Simulation summary

Q: What does GGA-PBE give for the (100) face of marcasite-type CuSe2 (12.7 Å film)?
A: The E_surf is 0.36 J/m2.

Q: What does r²SCAN give for Ag4Mg2Ge2Te5S3 (#1) (remark: doubtful: it includes the strain energy of another functional's geometry)?
A: The formation enthalpy is -0.42 eV per atom.

Task: estimate the DFT-LDA result for a (11-20) surface slab of GaSb (about 8 Å thick, with P for the outermost Sb).
Answer: mean nearest-neighbour distance 2.390 angstrom, geometric thickness (center to center of the outermost atoms) 5.981 angstrom and dNN between a substituted site and the rest of the film 2.302 angstrom

Task: estimate the GGA-PBE result for a neutral Si-on-Ni antisite in B20 NiSi (P213) (32-atom cell).
Answer: average outward breathing displacement of the defect's nearest neighbours 0.044 angstrom and maximum host-atom displacement Δr_max 0.162 angstrom

Task: estimate the PET-OMAD-S (machine-learned potential) result for Zn8S4Se3Te (Pm).
Answer: volume 21.4 Å3/atom

Task: estimate the GGA-PBEsol result for HfGeZrTiO8 (#6) (remark: doubtful: the cell and its end members may not have kept one structure).
Answer: excess enthalpy over a mechanical mixture of P2/m Hf2ZrTiO8 and P2/m Ge2ZrTiO8 10.44 meV/atom

Q: What does GGA-PBE give for InAlPAs (R3m)?
A: The calculated band gap is 0.99 eV.

Task: estimate the MACE-MPA-0 (machine-learned potential) result for a neutral B vacancy in BN (Fmm2) (24-atom cell, N-rich) (remark: doubtful: it includes the strain energy of another functional's geometry).
Answer: formation energy 4.40 eV

As measured, bulk Cu2O (Pn-3m) has a band gap of 2.2 eV (direct).
Q: What does GGA-PBEsol give for the (111) face of cuprite (Cu2O) (7.3 Å film)?
A: The calculated band gap is 0.61 eV.

Task: estimate the r²SCAN result for the (001) surface of Ni3In2Bi2 (C2/m) (5.1 Å film).
Answer: E_vac − EF 4.18 eV

Task: estimate the GGA-PBE result for ZnScGaO4 (#74).
Answer: bulk elastic modulus 154 GPa

Task: estimate the GGA-PBE result for Ti2Ni2GeSi (P21/m).
Answer: volume 13.6 Å3/atom

Task: estimate the vdW-DF-cx result for an Al substitutional on Ga (Al_{Ga}) in fluorite-type PtGa2 (1 in 16) (remark: doubtful: it includes the strain energy of another functional's geometry).
Answer: substitutional energy -0.51 eV

Task: estimate the DFT-LDA result for a (100) film of AgCuAl (about 8 Å thick, with Ni for the outermost Ag).
Answer: E_vac − EF 4.62 eV

Q: What does GGA-PBEsol give for Cd2HgS3 (#156)?
A: The elastic modulus C44 is 14.76 GPa, the νH is 0.372, the polycrystalline longitudinal sound velocity is 3.804 km s⁻¹, the speed of sound (shear waves, polycrystal) is 1.715 km s⁻¹ and the Debye characteristic temperature from elastic data is 197.2 K.

Task: estimate the PBE+D3(BJ) result for a neutral Ga vacancy in Cu2InGaO4 (P-3m1) (32-atom cell).
Answer: net spin magnetisation per cell 3 μB and maximum spin magnetic moment on a single atom 0.233 μB

Experiment gives CsBr (Pm-3m) a longitudinal speed of sound of 2.491 km/s (CsCl type, single crystal, 286 K, Hill average of single-crystal constants, ultrasonic pulse), a transverse speed of sound of 1.413 km/s (CsCl type, single crystal, 286 K, Hill average of single-crystal constants, ultrasonic pulse) and a Debye temperature of 123 K (CsCl structure, 298 K, from Debye-Waller factors, X-ray/neutron diffraction or Mossbauer).
Q: What does GGA-PBE give for CsCl-type CsBr (Pm-3m)?
A: The polycrystalline longitudinal sound velocity is 2.284 km s⁻¹, the speed of sound (shear waves, polycrystal) is 1.297 km s⁻¹ and the Debye characteristic temperature from elastic data is 122.6 K.

Q: What does PET-MAD-S 1.6 (machine-learned potential) give for GeSi2N4 (#11)?
A: The formation enthalpy is -0.93 eV per atom.

Task: estimate the GGA-PBEsol result for a Sb substitutional on Zn (Sb_{Zn}) (site 3 of 6) in Zn6S4SeTe (#156) (1 in 18) (remark: doubtful: the moment doesn't fit the electron count, so bands are partly filled on this k-mesh).
Answer: net spin magnetisation per cell 0.625 μB and maximum spin magnetic moment on a single atom 0.142 μB

Task: estimate the GGA-PBEsol result for the (001) face of MgNb2O5 (#63) (4.9 Å film).
Answer: electron affinity (EA) 3.84 eV

Task: estimate the GGA-PBEsol result for the (100) face of MgZnHgTe3 (#44) (11.2 Å film).
Answer: calculated band gap 1.19 eV

Q: What does GGA-PBEsol give for Hg2MgZn2S2Te3 (#6)?
A: The excess enthalpy over a mechanical mixture of Cm Hg2Zn3S2Te3 and Cm Hg2Mg3S2Te3 is -7.817 meV/atom.

Q: What does r²SCAN give for ZrNbCN (R3m)?
A: The electronic density of states near the Fermi level (within about 0.4 eV) is 0.314 states/eV per atom.

Q: What does r²SCAN give for a Ni substitutional on Co (Ni_{Co}) (next to 2 Co, 2 Pt and 6 Si) in Co2PtPdSi4 (#6) (1 in 8)?
A: The electronic density of states near the Fermi level (within about 0.4 eV) is 0.238 states/eV per atom.